Calculated properties

Task: estimate the DFT (r2SCAN) result for AuRhLaGe2 in P4/nmm.
Answer: DOS at EF with SOC 0.45 per eV per atom

Task: estimate the DFT (r2SCAN) result for ZrHf2Sc2 in R-3m.
Answer: DOS at EF with SOC 1.26 per eV per atom and E_coh (SOC) 5.05 eV per atom